PBEsol on HSE06 geometries predicts that a nearest-neighbor N(O)–H(i) pair in alpha-aluminum oxide (R-3c) (charge +1, spin 1/2, about C1 symmetry, nucleus: H with 1 N at 1.03 Å, part of the defect, 1.03 Å from the atom with the most spin) has a ¹H Fermi contact coupling of -29.3 MHz, an electron–nuclear dipolar coupling A_dip of ¹H (A∥ = A_iso + 2A_dip) of 19.0 MHz and a ∫(ρ↑ − ρ↓) dV over the atom's Voronoi cell of 0.025 electrons.
CCSD(T)//PBE0-D3(BJ) gives the gas-phase reaction Si(OEt)4 + NH3 → Si(NH2)(OEt)3 + EtOH (remark: not checked against measurements; the barrier from the reactants' complex may be much higher) an enthalpy of activation at 298 K (one step, relative to separated reactants) of 123.5 kJ mol⁻¹.
r2SCAN on HSE06 geometries predicts that a nearest-neighbor Va(Si)–O(i) pair in beta-silicon nitride (charge -3, spin 1/2, about Cs symmetry, nucleus: Si with 4 N at 1.72 to 1.74 Å, 4.1 Å from the atom with the most spin, mean of 2 alike) (remark: the isotropic part lacks core polarization) has a ²⁹Si Fermi contact term of -1.64 MHz and an anisotropic ²⁹Si hyperfine constant b (A∥ = a + 2b) of -0.41 MHz.
ωB97M-V/SMD//B3LYP-D4 gives the aqueous oxidation of the Ge-Si bond of GeH2(SiH3)-SiH3 (a cluster model of SiGe) by H2O2 (3 further explicit waters, etchant at 1 mol/L, multistep oxidation) (remark: this method missed its lab check) a Gibbs energy change ΔG for forming the prereaction complex from the separated reactants at 25 °C of 29.4 kJ mol⁻¹, a Gibbs free energy of the intermediate (bond intact) relative to the separated reactants at 25 °C of 104.5 kJ mol⁻¹, a Gibbs energy of the second transition state relative to the separated reactants (Ge-O forms, Ge-Si breaks, O-O breaks and 2 H transfers, 25 °C) of 131.7 kJ/mol and a Gibbs free energy of the product complex relative to the separated reactants at 25 °C of -397.7 kJ mol⁻¹.
HSE06 gives a nearest-neighbor As(Si)–Va(Si) pair in 4H-silicon carbide (4H polytype, charge -2, spin 1/2, on the quasi-cubic site of Si and the quasi-cubic site of Si, about C1 symmetry, nucleus: C with 4 Si at 1.87 to 1.91 Å, 2.92 Å from the atom with the most spin) an A_iso(¹³C) of 17.5 MHz, a ¹³C anisotropic hyperfine parameter b (A∥ = a + 2b) of 3.48 MHz, a ∫(ρ↑ − ρ↓) dV over the atom's Voronoi cell of 0.032 electrons, a N_s↑ − N_s↓ in the atom's PAW sphere of 0.003 electrons and a local p-channel spin population (PAW-sphere projection) of 0.017 electrons.
r2SCAN on HSE06 geometries predicts that N on O's site next to interstitial Zn in wurtzite ZnO (P63mc) (charge +2, spin 1/2, about C1 symmetry, nucleus: O with 4 Zn at 1.92 to 2.02 Å, 3.22 Å from the atom with the most spin) has a ¹⁷O quadrupole coupling constant of -1.05 MHz and a ∫(ρ↑ − ρ↓) dV over the atom's Voronoi cell of 0.045 electrons.
PBEsol predicts that SrZn2Ge2 (I4/mmm) (r2SCAN structure) has a mean Fermi velocity v_F of 7.64 ×10⁵ m/s.
HSE06+rVV10 on r2SCAN+rVV10 geometries predicts that one Sb atom on free-standing monolayer 1H-WSe2 with a vacancy of one W and all its six Se neighbours (remark: the same calculation in r2SCAN+rVV10 missed its lab check; the empty opening is metastable) has a binding strength at the deepest site, measured from the isolated atom (positive if bound) of 6.67 eV and a ΔE at the most stable site, relative to an adatom on the defect-free sheet of -6.36 eV.